* Zn2Hg3STe4 [Cm]: optB88-vdW ΔHf -0.3 eV/atom
* NiZrHfS4 [Cm], +2% biaxial strain in the (001) plane: r2SCAN lattice parameter along the a axis 13.45 angstrom, lattice parameter b 3.747 angstrom, c-axis length 6.258 angstrom, density ρ 5.500 g/cm³, average nearest-neighbor distance 2.367 angstrom, shortest bond length from Hf to its first coordination sphere 2.492 angstrom
* AlInZn3 [P63mc]: PET-OMat-S (machine-learned potential) ΔHf 0.1 eV/atom
* Si5C [Imm2]: HSE06 (remark: doubtful) calculated band gap Eg 0.2 eV
* ε-Bi2O3 [Pccn], +3% biaxial strain in the (100) plane, other dimensions held: DD-r2SCANH calculated band gap Eg 4.0 eV [lab value: Bi2O3 (phase not stated): band gap 2.8 eV (n-type electrode)]
* KInO2 [R-3m]: r2SCAN+D4 V/N 14 Å3/atom
* GaLaSe2 [Pm]: PBEsol+SOC (remark: doubtful: the gap is so narrow that the bands may be inverted) effective mass of electrons 0.45 m0
* Zn2MgSe3 [P31m]: r2SCAN calculated band gap Eg 2.2 eV
* InCo2Ti [Fm-3m], on the lattice of HfCo2In: PBEsol N(E) within ~0.2 eV of EF 0.470 states/eV per atom, ⟨vF⟩ 3.423 10⁵ m/s, degree of spin polarisation around EF 68.37 %, largest atomic spin magnetic moment 0.712 μ_B
* Sn2Ir2Mg [P-3m1], +1.5% biaxial strain in the (11-20) plane: r2SCAN V/N 19 Å3/atom
* ordered Ba0.25Sr0.75Te [P4/mmm]: r2SCAN V/N 39 Å3/atom
* LiGaS2 [I-42d]: MVS effective mass of electrons 0.42 m0